Simulation summary

crystal	case	method	remark	specific resistance added to the clean boundary's [fΩ m²]	specific resistance [fΩ m²]	mean electron reflection probability [%]	Landauer conductance per area [×10¹⁵ S/m²]
Σ5 (310)[001] symmetric tilt GB in CsCl-type RuAl with Cl on Al sites	3.55 solute atoms/nm²	LAK + Landauer transport	the same calculation in r2SCAN missed its lab check on pure metals' clean boundaries; the functionals differ widely on the added resistance	0.23	2.79	78.4	0.2811
Si-decorated (10-11)[1-210] symmetric tilt grain boundary in hcp Ru	solute in place of Ru, solute density per area 2.53 nm⁻²	r2SCAN + Landauer transport	this method missed its lab check on pure metals' clean boundaries; may not be converged	0.254	0.538	46.6	0.8662
bcc-Mo Σ19 (116)[1-10] symmetric tilt grain boundary containing Ru	solute in place of Mo, solute density per area 3.27 nm⁻²	LAK + Landauer transport	the same calculation in r2SCAN missed its lab check on pure metals' clean boundaries; may not be converged	-0.086	0.811	49.2	0.6072
C at the Σ5 (210)[001] symmetric tilt grain boundary in fcc Rh	interstitial, 1.24 solute atoms per nm²	r2SCAN + Landauer transport	this method missed its lab check on pure metals' clean boundaries; may not be converged	0.022	0.331	43.8	1.323
Mn on the Al site at the Σ3 (112)[1-10] symmetric tilt grain boundary of CsCl-type NiAl	1.24 solute atoms/nm²	r2SCAN + Landauer transport	this method missed its lab check on pure metals' clean boundaries; what a magnetic solute adds depends strongly on the functional; may not be converged	0.047	0.338	26.1	0.7736
Co substitutionals on Ti sites at the (011) TB in C54 TiSi2	0.88 solute atoms per nm², with a the shortest axis and c the longest	LAK + Landauer transport	the same calculation in r2SCAN missed its lab check on pure metals' clean boundaries; the solute hardly binds there; the solute's site lies off the boundary plane; may not be converged	0.58	1.39	46.2	0.3312
F segregated at the fcc Cu Σ5 (310)[001] symmetric tilt GB	solute in place of Cu, solute density per area 4.95 nm⁻²	r2SCAN + Landauer transport	this method missed its lab check on pure metals' clean boundaries; the solute changed the boundary's structure	0.584	0.737	45.7	0.6207
Cu substituting for Al at the (211) twin boundary in θ-CuAl2	1.36 solute atoms per nm²	LAK + Landauer transport	the same calculation in r2SCAN missed its lab check on pure metals' clean boundaries; may include another fault beside the boundary; may not be converged	0.084	1.03	49.0	0.4751
interstitial F at the Σ9 (221)[1-10] symmetric tilt grain boundary in fluorite CoSi2	0.79 solute atoms/nm²	LAK + Landauer transport	the same calculation in r2SCAN missed its lab check on pure metals' clean boundaries; the solute changed the boundary's structure; may not be converged	0.5	2.55	67.3	0.2638
hydrogen occupying interstitial sites at the (101) twin boundary of MnP-structured NiSi	0.99 solute atoms/nm²	LAK + Landauer transport	the same calculation in r2SCAN missed its lab check on pure metals' clean boundaries; a lower structure may exist; may not be converged	-0.19	1.57	49.2	0.3143
Mn at the Σ5 (210)[001] symmetric tilt grain boundary in fcc Ir	substituting for Ir, 1.21 solute atoms per nm²	PBEsol + Landauer transport	the same calculation in r2SCAN missed its lab check on pure metals' clean boundaries; what a magnetic solute adds depends strongly on the functional; may not be converged	0.041	0.489	50.2	1.028
Σ5 (210)[001] symmetric tilt grain boundary of Cu3Au-type Al3Sc with substitutional S on Sc sites	0.89 solute atoms/nm²	PBEsol + Landauer transport	the same calculation in r2SCAN missed its lab check on pure metals' clean boundaries; may not be converged	0.39	1.87	51.9	0.2783